Simulation summary

crystal & symmetry & case & functional & remark & density of states within about 0.4 eV of the Fermi level [states/eV per atom] \\
\hline
Mg5PdIn & P4/mmm & Ag substituting for In, 1 in 4 & DFT (r2SCAN) & - & 0.359 \\
Mg3La3Ir2Au & P31m & - & DFT (r2SCAN) & - & 0.632 \\
tetragonal NbPt$_6$Ga & P4/mmm, No. 123 & neutral vacancy on the Pt sublattice (next to 4 Ga and 8 Pt), 32-atom supercell & DFT-PBEsol & - & 0.458 \\
cubic TiPdCuIn & F$\bar{4}$3m, No. 216 & neutral Ti-on-Pd antisite defect, 32-atom supercell & DFT (r2SCAN) & - & 0.658 \\
trigonal In$_2$Se & P$\bar{3}$m1, No. 164 & Cd-on-In substitution, site fraction 1/18 & DFT-PBEsol & doubtful & 0.322 \\
triclinic Sc$_2$Hf$_2$N$_3$ & P$\bar{1}$, No. 2 & neutral vacancy on the Hf sublattice, 28-atom supercell & DFT (r2SCAN) & - & 0.322 \\
Hf2Zr3Se7Te3 & Cm & - & rVV10 & - & 0.244 \\
CaIrO3 & Cmcm & Se substituting for O (4-fold site), 1 in 18 & DFT-PBEsol & - & 0.529 \\